We ran r²SCAN+rVV10 on the reaction O-H* + VCp2 → O-V(C5H5)* + CpH (first ligand exchange) on α-cristobalite SiO2(101) with single silanols (one OH per surface Si) at 4.9 per nm² (1.63 nm² supercell) (remark: not checked against measurements) and found that its adsorption energy before reaction (negative if bound) is -0.74 eV and its E_rxn at the most stable site found (separated products vs. separated reactants) is 0.48 eV.